Computed values

Q: What does r²SCAN with semicore states give for an O atom (bonded to 2 In, 1 Ga and 1 Zn at 1.96 to 2.35 Å) in a-InGaZnO4 cooled at a rate of 3 × 10¹² K/s (defect-free, melt-quenched sample 3) (remark: such values missed their lab check; a learned potential made the glass)?
A: The electric quadrupole coupling constant C_Q of the O-17 nucleus is 2.85 MHz.